DFT results

Crystal; System; Theory; Remark; Result
dried non-crystalline SiO2 with strained, surface-exposed Si and free OH at an areal density of 1.4 nm⁻²; "C atom (in C2F3O2; bonded to 2 O and C) of reacted CF3COOH (split into C2F3O2 (on Si) and H (on O)), adsorbate coverage of 0.69 per nm²"; r²SCAN ΔSCF on r²SCAN+rVV10 geometries; "not checked against measurements; one small patch, and a learned potential made the glass; the surface is metastable, as it has a lower form; other products may be lower; less sure, as electrons probably drifted into a level that the hole pulls down"; "C 1s binding energy minus that of C bonded to 2 O and C in gaseous CF3COOH -0.67 eV; ΔBE_final-state(C 1s) vs. C bonded to 2 O and C in CF3COOH(g) -1.06 eV"
(01-12)-oriented InF3 surface; reaction In* + F* + CH3OH(g) → In(OCH3)* + HF(g) at a top In atom (originally bonded to 6 F), 1.17 nm^2 surface supercell; rev-vdW-DF2//r²SCAN+rVV10; not checked against measurements; energy change on ligand uptake 0.07 eV
gas-phase reaction SiH2(NMe2)2 + H2O → SiH(NMe2)2(OH) + H2; -; transition-state theory on r²SCAN-D4//PBE0-D3(BJ); "not checked against measurements; the barrier from the reactants' complex may be much higher"; "log10 of the reaction frequency per molecule (s⁻¹) in 100 Pa of co-reactant at 200 °C -9.8; log10 of the reaction frequency per molecule (s⁻¹) in 100 Pa of co-reactant at 300 °C -7.7; log10 of the reaction frequency per molecule (s⁻¹) in 100 Pa of co-reactant at 400 °C -6.3"
cyclo[CH2CH2CH2CHCH] adsorbed on N-terminated ε-TaN(10-11); -; RPBE//rev-vdW-DF2; the same calculation in rev-vdW-DF2 missed its lab check on binding energies; "ΔG_ads (harmonic approximation, 200 °C, 10 Pa) 0.66 eV; ΔG_ads (harmonic approximation, 300 °C, 10 Pa) 0.94 eV; ΔG_ads (harmonic approximation, 400 °C, 10 Pa) 1.22 eV"
bare Ru(0001) versus amorphous Si3N4 with 4.3 NH2 and 4.3 NH per nm²; "initial uptake of bis(ethylcyclopentadienyl)ruthenium after the inhibitor butylamine (100 Pa; a full layer wherever it stays), precursor at 10 Pa"; transition-state theory on r²SCAN+rVV10 (no better than guessing on published processes); "this method missed its lab check on sticking probabilities; first steps on ideal surfaces, not a film's selectivity; one patch of a glass that a learned potential made; the slab has a lower form; this approach missed its lab check on selectivity; uptake on Ru(0001) is rough; uptake on Si3N4 is rough"; "log10 of the uptake rate ratio of Ru(0001) to Si3N4 at 150 °C 19.8; log10 of the uptake rate ratio of Ru(0001) to Si3N4 at 250 °C 15.2; log10 of the uptake rate ratio of Ru(0001) to Si3N4 at 350 °C 13.4"
added Ru atom in a-Si2N2O; Fermi level at the middle of the band gap; r2SCAN; "not checked against measurements; a learned potential made the glass; no lower charge was tried; the guest binds to a flaw of the glass in some cells"; most stable charge state -1 e
gas-phase reaction AlHCl2 → AlCl2 + H; -; a collision-limit estimate on ωB97M(2)//PBE0-D3(BJ); not checked against measurements; "log10 k_∞ (s⁻¹), upper bound, 200 °C -22.2; log10 k_∞ (s⁻¹), upper bound, 300 °C -15.4; log10 k_∞ (s⁻¹), upper bound, 400 °C -10.6"
aqueous H2O2 + Sn(OH)2(CH3)(OSn(OH)2(CH3)) reaction that gives Sn(OH)3(CH3) + Sn(OH)2(CH3)(OOH); 1 M undissociated species in pure water, implicit solvent only; DLPNO-CCSD(T)/CBS//B3LYP-D4 plus ωB97M-V/SMD solvation; checked against only a few measurements; change in Gibbs energy on reaction at 25 °C 4.6 kJ/mol
substitutional C atom in the topmost atomic layer of the stepped Mo(321) surface; C shifts off the site during geometry optimization; RPBE on rescaled rev-vdW-DF2 geometries; the same calculation in rev-vdW-DF2 missed its lab check on pure metals; "substitution energy of C for Mo (C referenced to gas-phase CH4 minus 2 H2, Mo to solid Mo) 1.22 eV; solute segregation energy (zero at the corresponding site 4.0 Å deep, negative where this site is more stable) -2.78 eV"
near-interfacial V_O defect with one H atom added, a-HfO2 on a-SiO2; 1.2 Å into the a-HfO2 from interface 1; r2SCAN; "one site in one model; a nearby site is lower; a lower state of another sort isn't counted; a lower structure may be missing; the passivant doesn't stay bonded at the defect; includes a wider rearrangement of the stack; not checked against measurements"; defect passivation energy, H2 molecule reference, mid-gap Fermi level of amorphous HfO2 (negative = energy released) -0.58 eV
Mo(CO)6(g) + 2 SiH3CH3(g) → MoSi2(s) + 6 CO(g) + 2 H2(g) + 2 CH4(g); -; r²SCAN+rVV10//rev-vdW-DF2; this method missed its lab check, putting depositions too far uphill; "electronic energy of reaction 2.90 eV; Gibbs free energy of reaction at 200 °C and 1 bar partial pressure of each gas -1.65 eV; Gibbs free energy of reaction at 300 °C and 1 bar partial pressure of each gas -2.54 eV; Gibbs free energy of reaction at 400 °C and 1 bar partial pressure of each gas -3.41 eV"
bare ruthenium(0001); "reaction Ru(tmm)(CO)3 → Ru(tmm)(CO)3* (between the inhibitors; Ru(tmm)(CO)3 = tricarbonyl(trimethylenemethane)ruthenium) at a full inhibitor layer of isopropanol (bound by iPrOH → C3H7O* + ½ H2; 3.8 per nm²), 10 Pa gas pressure, 1.57 nm² cell"; transition-state theory on optB88-vdW//r²SCAN+rVV10; "not checked against measurements; from a constrained structure, not a true saddle; the top may be a constrained point on the way into the layer; with estimated vibrations"; common logarithm of the forward reaction rate coefficient (per second, from the adsorbed state) at 250 °C -0.4